polar o-HfO$_{2}$ with 6.25% of the cations replaced by Ti, epitaxial constraint: polar phase (001), biaxial strain +2%, orientation of lowest energy for this phase, 1 SQS, Hf$_{30}$Ti$_{2}$O$_{64}$ by r2SCAN+rVV10 => mean Bader charge of Ti 2.36 e, mean Bader charge of Hf 2.73 e, mean Bader charge of O -1.35 e